Crystal	Symmetry	Functional	Result
La6SbAs2Te3	C2/m	r2SCAN+rVV10	principal component of the electric field gradient at the antimony site 2.03 ×10²¹ V/m²; antimony electric field gradient (EFG) asymmetry parameter 0.25; absolute value of eQV_zz/h at the antimony nucleus 26.7 MHz; highest ν$_{NQR}$(Sb) 7.92 MHz; principal component of the electric field gradient at the arsenic site 0.96 ×10²¹ V/m²; arsenic electric field gradient (EFG) asymmetry parameter 0.66
orthorhombic BaSrCa$_2$S$_4$	Imma, orthorhombic	r2SCAN+rVV10	band gap pressure coefficient -41.9 meV/GPa; calculated dE_g/d ln V 2.33 eV; calculated slope of the minimum direct gap vs. ln(V/V$_0$) 2.33 eV; incompressibility K 55.7 GPa
tetragonal Y$_5$NS$_4$	I4/mmm, tetragonal	DFT (r2SCAN)	plasma frequency ω$_p$ 4.99 eV; v$_F$,rms 7.43 ×10⁵ m/s; ρ$_0$ × λ 15.3 ×10⁻¹⁶ Ω m²; plasma frequency along the direction where it is lowest 3.70 eV; ħω_p (max) 5.52 eV; ρλ product along the best axis 12.7 ×10⁻¹⁶ Ω m²
triclinic CaGeO$_3$	P$\bar{1}$, triclinic	hybrid DFT (HSE06)	calculated lowest direct bandgap 5.22 eV; calculated electronic band gap E$_g$ with SOC included 5.22 eV